Simulation summary

compound, symmetry, system, theory, remark, result
GaBP2, "P3m1, #156", -, DFT-PBEsol, -, shear modulus (Hill average) 72.48 GPa; Young's modulus (Hill average) 178.2 GPa; elastic constant C11 196.7 GPa; elastic constant C12 66.00 GPa; elastic constant C13 41.46 GPa; elastic constant C33 306.7 GPa
Al10Mn3, "P6_3/mmc, #194", "Ag_Mn, substituted fraction x = 1/6", DFT (LDA), doubtful: it includes the strain energy of another functional's geometry, substitution energy 1.38 eV
TaZrHfTe2Se4, "Cm, #8", -, PET-OMat-S (machine-learned potential), doubtful: it includes the strain energy of another functional's geometry, energy of mixing from HfZrTaTe6 and HfZrTaSe6 in the Cm structure 6.453 meV/atom
Cr2MnGeTe6, "R3, #146", "Pb_Cr (site 1 of 2), substituted fraction x = 1/6", PBEsol+DMFT, -, largest lasting moment of a d shell in the paramagnet 3.325 μB; largest instantaneous moment of a d shell 3.560 μB
LaPtGeSi, P21/m, "Pb substituting for Ge, 1 in 8", PET-OMAD-S (machine-learned potential), -, substitution energy 0.88 eV
ordered Ge0.75Si0.25, "P2_1/m, #11", "(001) surface, 13.0 Å slab, dangling bonds saturated with H", SG4, -, electron affinity 3.76 eV
TiZr2HfN4, "P-6m2, #187", -, EV93, -, density of states within about 0.2 eV of the Fermi level 0.297 states/eV per atom
Rh2PdS4, "I4_1/amd, #141", "neutral S_Rh, 28-atom supercell, referenced to the pure elements", MS-PBEl, doubtful: it includes the strain energy of another functional's geometry, defect formation energy 2.69 eV
Ni2Y2O7, "Fd-3m, #227", "N_O (next to 2 Ni), substituted fraction x = 1/28", vdW-DF, doubtful: it includes the strain energy of another functional's geometry, substitution energy 3.52 eV
Al2Rh2Ca, "P4/nmm, #129", "(100) surface, 4.3 Å slab", PET-MAD-S 1.6 (machine-learned potential), -, surface energy 1.26 J/m2
SnIn5Se6, "P-1, #2", two solute atoms near each other, DFT-PBEsol, -, density of states within about 0.4 eV of the Fermi level 0.114 states/eV per atom
tetragonal perovskite BTO, -, "neutral V_Ti, supercell of 40 atoms", v2-sregTM, -, net spin moment of the cell 3.967 μB; largest spin moment on one atom 0.469 μB